Calculated properties

Task: estimate the r2SCAN-D4//ωB97X-D3(BJ) result for the dissociative (e,2e) ionization of gas-phase Cd(OH)$_2$ to OH⁺ and neutral Cd(OH) (remark: not checked against measurements).
Answer: thermodynamic threshold energy at 0 K 16.36 eV

Task: estimate the r2SCAN-D4//ωB97X-D3(BJ) result for the gas-phase dissociative electron attachment e⁻ + SnMe3(O2CH) → SnMe3 + O2CH⁻ (remark: not checked against measurements).
Answer: thermodynamic threshold energy at 0 K 0.73 eV